- (0001)-oriented wurtzite-phase ZnO, surface-hydroxylated to 5.6 bridging OH groups/nm², Si atom (in C3H9Si; bonded to 3 C, and to O of the surface) of reacted SiHMe3 (split into C3H9Si (on O) and H (on Zn)), 0.92 nm⁻² coverage: r²SCAN+rVV10 (remark: the slab has an unscreened polarization field; other products may be lower) distance from Si to its nearest bonded C neighbour 1.87 Å, longest Si–C bond length 1.88 Å, Si(adsorbate)-O(surface) bond distance 1.63 Å, Δz above the uppermost heavy atom of the adsorbate-free surface 2.2 Å
- adsorbate-free 4H-SiC(11-20) surface, Si atom (bonded to 3 C and Cl) of intact adsorbed SiMe3Cl, 0.93 nm⁻² coverage: r²SCAN+rVV10 (remark: at best metastable, as a reacted form is lower) distance from Si to its nearest bonded C neighbour 1.85 Å, longest Si–C bond length 1.86 Å, d_Si-Cl 2.18 Å, Δz above the uppermost heavy atom of the adsorbate-free surface 3.4 Å
- bare (10-10) face of GaN, Si atom (bonded to 3 C and Cl) of intact adsorbed SiMe3Cl, 1.01 nm⁻² coverage: r²SCAN+rVV10 (remark: at best metastable, as a reacted form is lower) distance from Si to its nearest bonded C neighbour 1.85 Å, longest Si–C bond length 1.86 Å, d_Si-Cl 2.16 Å, Δz above the uppermost heavy atom of the adsorbate-free surface 3.6 Å